DFT results

At the DFT-HSE06 level, ordered Zr0.25Ti0.75O2 [C222, #21] shows a magnetic moment per atom of 0.00 μB/atom.
At the DFT-HSE06 level, K2SrAs6 [Pa-3, #205] shows a magnetic moment per atom of 0.00 μB/atom.
At the DFT-r2SCAN level, ZrSnO3 [R-3, #148] shows a magnetic moment per atom of 0.00 μB/atom.
According to r²SCAN+U, MgVSiO4 [Imma, #74] has a magnetic moment per atom of 0.00 μB/atom.
According to DFT-r2SCAN, Ni2Cu3 [C2/m, #12] has a magnetic moment per atom of 0.00 μB/atom.
At the r²SCAN+rVV10 level, CsGe2Cl5 [Pmn2_1, #31] shows a magnetic moment per atom of 0.00 μB/atom.
According to r²SCAN+rVV10, Zn6GaAlSb4Te5 [P2_1, #4] has a magnetic moment per atom of 0.00 μB/atom.
According to DFT-r2SCAN, ScCo2In [Pmma, #51] (remark: the magnetic order is undecided) has a magnetic moment per atom of 0.00 μB/atom.
At the DFT-HSE06 level, Ag3TaSe4 [P-43m, #215] shows a magnetic moment per atom of 0.00 μB/atom.
According to HSE06+D3, WSe2 [P63/mmc] has a magnetic moment per atom of 0.00 μB/atom.
According to r²SCAN+rVV10, KMnHTe [Cmcm, #63] has a magnetic moment per atom of 0.00 μB/atom.
At the r²SCAN+rVV10 level, Ir3Ge2Te [P21/m] shows a magnetic moment per atom of 0.00 μB/atom.